DFT results

r²SCAN gives In2AlAs3 [I-4m2] a calculated minimum vertical band gap of 0.785 eV. GGA-PBE gives MnNiV2O7 [C2] (remark: not the ground state) a total magnetic moment per atom of 0.64 μB per atom. GGA-PBE gives CdZnSn2O6 [R3] ((10-10) plane strained biaxially by -1.5%) a conduction-band effective mass of 0.17 m0. r²SCAN predicts that SrZnRuO4 [I4mm] has a mean atomic volume of 12.6 Å^3/atom. GGA-PBE predicts that Nb6AlSiC4 [P-6m2] has a density of states within about 0.4 eV of the Fermi energy of 0.372 states/eV per atom. r²SCAN gives PbSiO4 [Cmmm] a calculated minimum vertical band gap of 0.609 eV. WC gives Li3SI [R3] a conduction-band effective mass of 0.35 m0. r²SCAN gives a sheet of MnI2 a lowest ω_opt(Γ) (< 0 if imaginary) of 60.02 1/cm. MACE-MPA-0 (machine-learned potential) predicts that SrCdRuO4 [I4mm] (remark: without LO-TO splitting) has an ω_max(Γ) of 684 1/cm. GGA-PBE gives Au4MnO4 [I-42m] (+1.5% uniaxial strain along [001]) a mean atomic volume of 16.4 Å^3/atom. PW91 predicts that Fe3Pt2Pd3Ni4 [P2/m] has a density of states within about 0.4 eV of the Fermi energy of 0.976 states/eV per atom, a spin polarisation of the electronic states near the Fermi level of -53.56 % and a highest spin moment of any atom of 3.039 μ_B. GGA-PBE gives ScNb3 [P2/m] (uniaxial [100] strain of -2%) a mean atomic volume of 19.1 Å^3/atom. GGA-PBEsol predicts that face-centered cubic Er (uniaxial [001] strain of +0.8%) has a density of states within about 0.2 eV of the Fermi energy of 8.773 states/eV per atom, a spin polarisation of the electronic states near the Fermi level of -87.05 %, a highest spin moment of any atom of 2.337 μ_B, an E_strain of 0.125 meV per atom and a uniaxial stress (tension positive) of 0.117 GPa. Experiment gives unstrained Er (phase not stated) an ordered moment of 9 μB (for Er, 4.2 K, neutron diffraction). HSEsol predicts that SnBi2Te4 [I-4m2] (uniaxial [001] strain of +1%) has a calculated electronic band gap of 0.00 eV. LDA gives Pb4C3Ge [P3m1] (remark: doubtful: it includes the strain energy of another functional's geometry) an E_f of 1.32 eV atom⁻¹. HSE predicts that Na2Pt [P63/mmc] has a calculated electronic band gap of 0.00 eV.